DFT results

We ran PET-MAD-S 1.6+D3(BJ) (machine-learned potential) on SnCd3K2P4 (space group Cm) and found that its Hill shear modulus is 24.32 GPa, its Young's modulus E in the Hill approximation is 60.41 GPa, its isotropic Poisson ratio (VRH) is 0.242, its polycrystalline P-wave velocity is 4.070 km/s, its S-wave velocity of the polycrystalline material is 2.374 km/s and its Θ_D (elastic) is 267.0 K.
We ran HSE on tantalum replacing titanium in MoTi2Sb (space group P4/mmm) (1-in-16 replacement) and found that its DOS within ~0.4 eV of E_F is 0.474 states/eV per atom.
We ran HSE on Sn4Ge4SeTe7 (space group P1) and found that its calculated largest spacing between adjacent energy levels near the Fermi level is 0.549 eV and its calculated occupied-unoccupied gap is 0.549 eV.
We ran r2SCAN+D3(BJ)-ATM on the (10-10) face of Ti6N2O (space group P-31m) (film thickness 4.5 Å) and found that its work function is 3.31 eV.
We ran GGA-PBEsol on the (110) face of NiTaTi2 (space group P4/mmm) (film thickness 6.3 Å) and found that its E_surf is 2.28 J/m2.
We ran DD-RSH-CAM on ordered In0.25Al0.75P0.625As0.375 (space group P3m1) and found that its calculated largest spacing between adjacent energy levels near the Fermi level is 1.589 eV and its calculated occupied-unoccupied gap is 1.589 eV.
We ran r²SCAN on mercury replacing gold (14-fold site) in Ag3Au3Mg2 (space group Immm) (1-in-12 replacement) and found that its DOS within ~0.4 eV of E_F is 0.272 states/eV per atom.
When a neutral zinc vacancy (site 1 of 2) in ordered Mg0.5Zn1.5SiO4 (space group C2) (28 atoms per supercell) is calculated with r²SCAN, the M_tot per cell is 2 μB and the largest single-site spin moment (m_max) is 0.245 μB.